DFT results

Q: What does DFT-r2SCAN give for ZnMn2Se4 (Fd-3m, no. 227)?
A: The site moments (Zn) is 0.03 μB, the site moments (Mn) is 3.97 μB and the site moments (Se) is -0.09 μB.

Q: What does r²SCAN+U give for Sr2FeO4 (P21/c, no. 14)?
A: The electron density of states mass is 10 m_e, the effective density of conduction states at 300 K is 8.2e+20 per cm³, the distance to the next conduction band of its spin is 0.00 eV, the hole mass is 15 m_e, the hole density of states mass is 10 m_e and the effective density of valence states at 300 K is 8.3e+20 per cm³.

Task: estimate the r²SCAN+rVV10 result for Co2Te (Cmcm).
Answer: elastic constant (C11) 101 GPa, elastic constant (C12) 24.0 GPa, elastic constant (C13) 10.6 GPa, elastic constant (C22) 42.8 GPa, elastic constant (C23) 26.8 GPa and elastic constant (C33) 115 GPa

Task: estimate the r²SCAN+rVV10 result for CaSn3Te4 (Cmmm).
Answer: shear modulus 27.3 GPa, Young's modulus 68.2 GPa, Poisson ratio 0.25, density 5.86 g/cm³, hydrostatic bulk modulus 45.3 GPa and universal anisotropy index 2.4

Q: What does DFT-r2SCAN give for CoRhAs (P4/nmm, no. 129)?
A: The nearest neighbours (Co–As) is 2.32 Å and the nearest neighbours (Rh–As) is 2.37 Å.

Task: estimate the r²SCAN+rVV10 result for AlSCl (Pca21, no. 29).
Answer: electron mass within layers 0.87 m_e, electron density of states mass 2.1 m_e, effective density of conduction states at 300 K 7.5e+19 per cm³, distance to the next conduction band 0.00 eV, hole mass 3.8 m_e and hole mass within layers 3.2 m_e

Task: estimate the DFT-r2SCAN result for MgRh2Al2 (P4/mbm).
Answer: interband ε2 (3 eV) 8.2 and interband ε2 (5 eV) 7.8

Task: estimate the DFT-r2SCAN result for LaScS2 (R-3m, no. 166).
Answer: field gradient's asymmetry (S) 0.00, quadrupole coupling size (S) 0.424 MHz and highest NQR line (S) 0.212 MHz

Task: estimate the r²SCAN+rVV10 result for Si2As2O7 (P-1, no. 2).
Answer: electron mass within layers 3.1 m_e, electron density of states mass 1.9 m_e, effective density of conduction states at 300 K 6.6e+19 per cm³, distance to the next conduction band 0.13 eV, hole mass 7.4 m_e and hole mass within layers 8.9 m_e

Q: What does DFT-r2SCAN give for Ta2Co3Au2 (R-3m, no. 166)?
A: The net moment is 0.3 μB per atom.

Q: What does DFT-r2SCAN give for UAl3 (Pm-3m)?
A: The interband ε2 (3 eV) is 14 and the interband ε2 (5 eV) is 9.4.

Q: What does DFT-r2SCAN give for BaPt2Sb2 (P21/m, no. 11)?
A: The resistivity times mean free path along worst axis is 52.9 ×10⁻¹⁶ Ω m².

Task: estimate the DFT-r2SCAN result for Cr3Ni2N (P4132).
Answer: field gradient Vzz (Cr) -4.27 ×10²¹ V/m², field gradient's asymmetry (Cr) 0.49, quadrupole coupling size (Cr) 15.5 MHz, highest NQR line (Cr) 8.05 MHz, field gradient Vzz (Ni) 1.85 ×10²¹ V/m² and field gradient's asymmetry (Ni) 0.30

Task: estimate the r²SCAN+rVV10 result for ordered CuGe0.75Si0.25O3 (Pmm2, no. 25).
Answer: energy of formation -1.6 eV per atom

Q: What does r²SCAN shifted to the HSE06 gap give for CsNbB2O6 (Pmn21, no. 31)?
A: The refractive index at 589 nm (along a) is 1.80, the refractive index at 589 nm (along b) is 1.82 and the refractive index at 589 nm (along c) is 1.82.

Q: What does DFT-r2SCAN give for V3Ru5 (Pbam, no. 55)?
A: The resistivity times mean free path along worst axis is 25.4 ×10⁻¹⁶ Ω m².

Q: What does r²SCAN+rVV10 give for BaSr2MgO (P4/mmm, no. 123)?
A: The interband ε2 (3 eV) is 6.6 and the interband ε2 (5 eV) is 2.4.

Q: What does DFT-r2SCAN give for AgTi2(AsO4)3 (R-3c, no. 167)?
A: The nearest neighbours (As–O) is 1.67 Å, the nearest neighbours (Ti–O) is 1.90 Å and the nearest neighbours (Ag–O) is 2.50 Å.

Task: estimate the DFT-r2SCAN result for Zr2Ni9Al (P4/mmm).
Answer: interband ε2 (0.5 eV) 26, interband ε2 (0.75 eV) 25, interband ε2 (1 eV) 30, interband ε2 (1.25 eV) 41, interband ε2 (1.5 eV) 55 and interband ε2 (2 eV) 34

Q: What does DFT-HSE06 give for KFePdF6 (P312, no. 149)?
A: The calculated band gap is 4.1 eV.

Task: estimate the r²SCAN+rVV10 result for C12H13NO3RuSi (P-1, no. 2).
Answer: electron mass (at 12° from c) 6.4 m_e, electron mass (at 22° from [1−10]) 11 m_e and electron mass (at 18° from [11−1]) 39 m_e

Q: What does DFT-r2SCAN give for Pd2PtAgB (P4/mmm)?
A: The calculated band gap with spin-orbit coupling is 0.00 eV.

Task: estimate the DFT-r2SCAN result for PrNd4N5 (I4, no. 79).
Answer: distance to the next valence band 0.00 eV

Task: estimate the DFT-r2SCAN result for Pt5Zn (Cmmm, no. 65).
Answer: field gradient Vzz (Zn) 1.12 ×10²¹ V/m², field gradient's asymmetry (Zn) 0.13, quadrupole coupling size (Zn) 3.32 MHz and highest NQR line (Zn) 0.991 MHz

Q: What does DFT-r2SCAN give for MnRh2Zn6 (C2/m, no. 12)?
A: The electrons per atom (filled shells, Mn 3d) is 5.6, the band centre from the Fermi level (filled shells, Mn 3d) is -3.07 eV, the electrons per atom (filled shells, Rh 4d) is 8.8, the band centre from the Fermi level (filled shells, Rh 4d) is -2.44 eV, the electrons per atom (filled shells, Zn 3d) is 10 and the band centre from the Fermi level (filled shells, Zn 3d) is -7.65 eV.

Task: estimate the r²SCAN+rVV10 result for Cs3Sc2Br9 (P63/mmc, no. 194).
Answer: field gradient Vzz (Sc) 0.66 ×10²¹ V/m², field gradient's asymmetry (Sc) 0.00, quadrupole coupling size (Sc) 3.50 MHz and highest NQR line (Sc) 0.750 MHz

Q: What does DFT-r2SCAN give for EuCuGa3 (I4mm)?
A: The quadrupole coupling size (Cu) is 2.68 MHz and the highest NQR line (Cu) is 1.35 MHz.

Q: What does DFT-r2SCAN give for Mg2Pt9In (P4/mmm, no. 123)?
A: The permittivity at 633 nm (ε1) is 1.3 and the permittivity at 633 nm (ε2) is 32.

Q: What does DFT-r2SCAN give for Cd3SeF4 (Cc, no. 9)?
A: The volume is 18 Å³ per atom.

Q: What does DFT-r2SCAN give for Sr2Zn3In4Sn (P-4m2, no. 115)?
A: The plasma frequency is 4.42 eV, the rms Fermi velocity is 8.41 ×10⁵ m/s, the resistivity times mean free path is 22.9 ×10⁻¹⁶ Ω m², the lowest plasma frequency is 1.97 eV, the highest plasma frequency is 5.23 eV and the resistivity times mean free path along best axis is 16.9 ×10⁻¹⁶ Ω m².

Q: What does r²SCAN+rVV10 give for Y6Au2TeSe3 (C2/m)?
A: The mean Bader basin volume (Y) is 16.1 Å³, the mean Bader basin volume (Au) is 35.9 Å³, the mean Bader basin volume (Te) is 38.5 Å³ and the mean Bader basin volume (Se) is 32.0 Å³.

Task: estimate the DFT-r2SCAN result for Sr2ZnWO6 (P21/c).
Answer: elastic constant (C44) 77.5 GPa, elastic constant (C55) 82.1 GPa, elastic constant (C66) 39.6 GPa, elastic constant (C15) -3.4 GPa, elastic constant (C25) -0.1 GPa and elastic constant (C35) 1.7 GPa